Simulation summary

Calculations on CH3CH2CH2C(a) → CH3CH2CHC(a) + H(a) on the Ru(10-15) facet with RPBE//rev-vdW-DF2 yield a forward activation barrier from the adsorbed reactant of 0.46 eV.
Calculations on (Gd, Ta):ZrO2, antipolar orthorhombic Pbca, Gd/(all cations) = 6.25%, Ta/(all cations) = 6.25% (stress-free, one quasi-random Zr28Gd2Ta2O64 cell) with r²SCAN+rVV10 yield an effective CN of Gd of 6.8, a mean bond length of gadolinium atoms of 2.295 Å, an effective CN of Zr of 6.8, a mean bond length of zirconium atoms of 2.150 Å, an effective CN of Ta of 6.8 and a mean bond length of tantalum atoms of 2.053 Å.
Calculations on O-deficient site (V_O) with 2 H added, close to the a-Al2O3/a-InGaZn4O7 interface (6.4 Å into the amorphous InGaZn4O7 from interface 1) with DFT-r2SCAN (remark: one site in one model; one charge is only metastable; the passivant doesn't stay bonded at the defect; a nearby site is lower; a lower state of another sort isn't counted; includes a wider rearrangement of the stack; the same calculation in HSE06 missed its lab check) yield a thermodynamic charge-state transition energy (+2/+1) measured from the valence band top of amorphous InGaZn4O7 of 2.68 eV.
Calculations on the aqueous conversion of [Ce(C4H4O6)(H2O)6]²⁺ (square antiprismatic, singlet, ligand bound by 1 alcohol O and 1 carboxyl O, protonated at alcohol O and carboxyl O) to [Ce(C4H4O6)(H2O)7]²⁺ (tricapped trigonal prismatic, singlet, ligand bound by 1 alcohol O and 1 carboxyl O, protonated at alcohol O and carboxyl O) (balanced by liquid water; ligand, in any protonation state: L-tartrate) with PBE0-D3(BJ)/SMD//B3LYP-D4 with no outer waters (remark: not checked against measurements) yield a standard Gibbs energy change at 25 °C of 15.1 kJ mol⁻¹.
Calculations on the gas-phase reaction Zn(NEt2)2 → Zn(NHEt)(NEt2) + C2H4 with PBE0-D3(BJ) (remark: not checked against measurements) yield an enthalpy of activation at 298 K (one step) of 257.7 kJ mol⁻¹ and a single-step entropy of activation, ΔS‡, at 298 K and 1 bar of 13 J/(mol K).
With DFT-HSE06, we obtain for Ru on Ge's site in diamond-cubic Ge [Fd-3m] (in its lowest form at each charge) (remark: a charge isn't stable at this strain) an ε(0/-1) − E_VBM at ΔV/V = +1.5% (hydrostatic) of 0.749 eV, an Ev-referenced 0/-1 charge-state transition energy at +2% biaxial strain in the (001) plane, most favourable orientation of 0.500 eV, an ε(0/-1) − E_VBM for the lowest-energy orientation under [110] uniaxial stress at -1% strain of 0.675 eV and an ε(0/-1) − E_VBM for the lowest-energy orientation under [110] uniaxial stress at +1% strain of 0.659 eV.
With CCSD(T)//ωB97X-D3(BJ), we obtain for the gas-phase dissociative ionization e⁻ + SiH3(NHtBu) → SiH2(NHtBu) + H⁺ + 2 e⁻ (remark: not checked against measurements) a thermodynamic energy threshold E_thr at 0 K of 17.43 eV.
Calculations on Si3Ge:Sb (P-4m2, [Sb] = 2.5×10²⁰ cm⁻³, 2.08% of Ge sites) (ordered alloy, periodic array of neutral dopants, at the undoped r2SCAN lattice, no spin-orbit coupling) with LAK on r²SCAN geometries (remark: the same calculation in HSE06 missed its lab check) yield a calculated electron-induced band gap change in the pristine host (jellium model, equal carrier density) of 0.002 eV.
Calculations on a C atom (in C12H34N4Zr; bonded to 2 H, N and C; one of 4 alike) of reacted Zr(NEtMe)4 (turned into C12H34N4Zr (with H2 from the slab, on O)) on (101) surface of α-cristobalite SiO2 with a single-silanol density of 4.9 nm⁻² (coverage 0.61 per nm²) with PBEsol ΔSCF on r²SCAN+rVV10 geometries (remark: not checked against measurements; other products may be lower) yield a core-level C 1s binding-energy shift (relative to C bonded to 2 H, N and C in gaseous Zr(NEtMe)4) of 0.95 eV.
Calculations on polar orthorhombic Hf0.5Zr0.5O2 (space group 29) with cation-site Sr at 6.25% and compensating O vacancies on 3.12% of the O sublattice ((001) film at -2% biaxial strain, one quasi-random Hf15Zr15Sr2O62 cell) with r²SCAN+rVV10 yield an effective CN of Sr of 6.0, a mean bond length of strontium atoms of 2.437 Å, an effective CN of Hf of 6.6, a mean bond length of hafnium atoms of 2.111 Å, an effective CN of Zr of 6.5 and a mean bond length of zirconium atoms of 2.124 Å.
Calculations on AlMe2Cl adsorbed on 4H-SiC(000-1), with one H on each top C atom (coverage 1.02 per nm², intact) with HSE06-D3//r²SCAN+rVV10 (remark: not checked against measurements; counts from the monomer, though the vapour can be largely dimers) yield a ΔE_ads (negative means binding) of -0.60 eV.
With DFT-r2SCAN, we obtain for O-deficient site (V_O) with 2 H added, close to the a-HfO2/a-In3GaZn2O8 interface (6.4 Å into the amorphous In3GaZn2O8 from interface 1) (remark: one site in one model; the passivant doesn't stay bonded at the defect; this method missed its lab check) an O–H bond length in charge state +4 of 0.979 Å, a harmonic O-H stretching-mode wavenumber (q = +4) of 3484 cm-1, an anharmonic O–H stretch-mode frequency at charge state +4 of 3244 cm-1, a harmonic O-D stretch wavenumber at charge state +4 of 2537 cm-1 and an anharmonic ν(O-D), q = +4 of 2410 cm-1.
With ωB97X-D3(BJ), we obtain for the product complex of the gas-phase ligand exchange B(CH3)3 + AlCl3 → BCl(CH3)2 + Al(CH3)Cl2 (singlet) a length of the B–C bond that is cleaved in the reaction of 4.10 Å, a Mayer bond order of the reaction's scissile B–C bond of 0.00, a length of the Al–Cl bond that is cleaved in the reaction of 2.48 Å, a Mayer bond order of the reaction's scissile Al–Cl bond of 0.41, a d(B–Cl) for the bond formed by the reaction of 1.82 Å and a Mayer bond order (MBO) of the B–Cl bond created during the reaction of 1.04.
With r²SCAN+rVV10, we obtain for a free-standing (100) film of 6 cation layers cut from antipolar orthorhombic (Pbca) HfO2 (indexed on a 10.0 × 5.2 × 5.0 Å cell, with 2 × (O replaced by NH) on each face per 26 Å² cell) (remark: not checked against measurements) an average metal–NH2 bond length of surface μ_2-NH2 of 2.26 Å, a mean net Bader charge of NH2 bridging 2 cations at the surface of -0.61 e, a mean surface M–(μ_2-O) bond distance of 1.99 Å, an average Bader charge on surface O atoms bonded to 2 cations of -1.28 e, a mean surface M–(μ_4-O) bond distance of 2.20 Å and an average Bader charge on surface O atoms bonded to 4 cations of -1.37 e.
With r²SCAN+rVV10, we obtain for freestanding monolayer 2H-MoS2 with N2 at the S site (remark: the same atoms are lower as another defect; such values missed their lab check) a donor level (+/0) above Ev of 0.11 eV, a donor level (+/0) below Ec of 1.66 eV, a vacuum-referenced (+1/0) charge transition level of -6.05 eV, an acceptor level (0/-) above Ev of 1.84 eV, an acceptor level (0/-) below Ec of -0.07 eV and a vacuum-referenced (0/-1) charge transition level of -4.32 eV.
Calculations on a Zn atom (bonded to 5 O; 3.75 Å from the defect) at interstitial H (charge -1; as a hydroxyl; nearest metals Zn at 2.4 Å, Zn at 2.5 Å, Ga at 2.5 Å, Ga at 2.8 Å and In at 3.2 Å) in amorphous indium gallium zinc oxide with an atomic ratio of In:Ga:Zn = 1:1:4 with DFT-r2SCAN (remark: such values missed their lab check; a learned potential made the glass; it may ionize in a larger cell; metals trap two of the electrons, and in HSE06 such forms are almost never as stable as charge +1; includes a lasting rearrangement of the glass; the sign means little, as η is near 1) yield a ⁶⁷Zn quadrupole coupling constant (C_Q) of -23.1 MHz and an EFG asymmetry parameter η of 0.99.